First-principles data

r²SCAN gives the (0001) ZnWN2 surface (space group #194) a surface formation energy of 1.6 J m-2. r²SCAN gives the (210) Al2SiSe surface (space group #33) (remark: may be polar) a surface formation energy of 0.7 J m-2. r²SCAN+rVV10 gives the (13-1) La3AgSb2Te2 surface (space group #9) a surface formation energy of 0.9 J m-2. r²SCAN gives the (110) surface of ReN (space group Pm-3m) a surface formation energy of 2.1 J m-2.